Calculated properties

Within rMS-RPBEl, a (110)-oriented slab of In₂Te (indium telluride) (about 12 Å thick, with silver in place of the outermost indium) (remark: doubtful) is found to have a work function of 4.20 eV.

Within optB88-vdW, a (001)-oriented intermetallic PtCu₄ surface (I4/m) (3.7 Å slab) is found to have a work function of 5.06 eV.

Within optB88-vdW, a (100)-oriented Ge1 Ru2 Si1 Y1 surface (I4mm) (4.2 Å slab) is found to have a work function of 4.57 eV.

Within PBEsol, a (110)-oriented intermetallic Cr₄Ga surface (I4/m) (9.0 Å slab) is found to have a work function of 3.98 eV.